Calculated properties

[r2SCAN+rVV10] In2SnGeBr6 (P4mm), 119Sn Mössbauer spectrum: Sn Mössbauer isomer shift with respect to CaSnO3 or SnO2 = 3.98 mm/s, Sn quadrupole splitting = 0.32 mm/s, EFG tensor eigenvalue Vzz for Sn = -3.88 ×10²¹ V/m², EFG asymmetry parameter η at the Sn site = 0.00
[r²SCAN] RaSr3Sn4O12 (Amm2), Mössbauer signal from 119Sn nuclei: Sn Mössbauer isomer shift with respect to CaSnO3 or SnO2 = 0.04 mm/s, Sn quadrupole splitting = -0.08 mm/s, EFG tensor eigenvalue Vzz for Sn = 0.84 ×10²¹ V/m², EFG asymmetry parameter η at the Sn site = 0.71
[r²SCAN] SrCr2SnO6 (R3), 119Sn Mössbauer spectrum: Sn Mössbauer isomer shift with respect to CaSnO3 or SnO2 = 0.41 mm/s, Sn quadrupole splitting = -0.46 mm/s, EFG tensor eigenvalue Vzz for Sn = 5.50 ×10²¹ V/m², EFG asymmetry parameter η at the Sn site = 0.00
[r²SCAN] Fe2TaSn (Fm-3m), 119Sn Mössbauer spectrum: Sn Mössbauer isomer shift with respect to CaSnO3 or SnO2 = 1.12 mm/s, Sn quadrupole splitting = 0.09 mm/s, EFG tensor eigenvalue Vzz for Sn = -1.14 ×10²¹ V/m², EFG asymmetry parameter η at the Sn site = 0.00
[r²SCAN] Ga2Sn (I4/mmm), Mössbauer signal from 119Sn nuclei: Sn Mössbauer isomer shift with respect to CaSnO3 or SnO2 = 2.80 mm/s, Sn quadrupole splitting = 0.11 mm/s, EFG tensor eigenvalue Vzz for Sn = -1.29 ×10²¹ V/m², EFG asymmetry parameter η at the Sn site = 0.00
[r²SCAN] ordered Cu3Sn0.5Si0.5 (Pmm2), Mössbauer signal from 119Sn nuclei: Sn Mössbauer isomer shift with respect to CaSnO3 or SnO2 = 1.54 mm/s, Sn quadrupole splitting = -0.20 mm/s, EFG tensor eigenvalue Vzz for Sn = 2.40 ×10²¹ V/m², EFG asymmetry parameter η at the Sn site = 0.02
[r2SCAN+rVV10] SnGe2S6 (C2/c), Mössbauer signal from 119Sn nuclei: Sn Mössbauer isomer shift with respect to CaSnO3 or SnO2 = 1.40 mm/s, Sn quadrupole splitting = 0.40 mm/s, EFG tensor eigenvalue Vzz for Sn = -4.44 ×10²¹ V/m², EFG asymmetry parameter η at the Sn site = 0.72
[r²SCAN] Nb2FeNiSn2 (I-42d), Mössbauer signal from 119Sn nuclei: Sn Mössbauer isomer shift with respect to CaSnO3 or SnO2 = 1.45 mm/s, Sn quadrupole splitting = 0.17 mm/s, EFG tensor eigenvalue Vzz for Sn = -1.82 ×10²¹ V/m², EFG asymmetry parameter η at the Sn site = 0.87
[r²SCAN] Ba2MnSnO6 (Fm-3m), Mössbauer signal from 119Sn nuclei: Sn Mössbauer isomer shift with respect to CaSnO3 or SnO2 = 0.08 mm/s, Sn quadrupole splitting = 0.00 mm/s, EFG tensor eigenvalue Vzz for Sn = 0.012 ×10²¹ V/m², EFG asymmetry parameter η at the Sn site = 0.00
[r2SCAN+rVV10] HgIn2SnBr4 (C2/m), Mössbauer signal from 119Sn nuclei: Sn Mössbauer isomer shift with respect to CaSnO3 or SnO2 = 4.21 mm/s, Sn quadrupole splitting = -0.15 mm/s, EFG tensor eigenvalue Vzz for Sn = 1.81 ×10²¹ V/m², EFG asymmetry parameter η at the Sn site = 0.02
[r²SCAN] SrInSn (P-6m2), Mössbauer signal from 119Sn nuclei: Sn Mössbauer isomer shift with respect to CaSnO3 or SnO2 = 1.90 mm/s, Sn quadrupole splitting = 1.00 mm/s, EFG tensor eigenvalue Vzz for Sn = -12.1 ×10²¹ V/m², EFG asymmetry parameter η at the Sn site = 0.00
[r²SCAN] Ag7ZnGa2Sn2 (Cmmm), Mössbauer signal from 119Sn nuclei: Sn Mössbauer isomer shift with respect to CaSnO3 or SnO2 = 2.26 mm/s, Sn quadrupole splitting = 0.18 mm/s, EFG tensor eigenvalue Vzz for Sn = -2.05 ×10²¹ V/m², EFG asymmetry parameter η at the Sn site = 0.53